Simulation summary

crystal; symmetry; theory; density [g/cm³]; energy above competing phases [meV/atom]; cohesive energy [eV/atom]
tetragonal MgGa₂Te₄; I4̄2m, No. 121; r²SCAN+rVV10; 5.05; 19; 3.11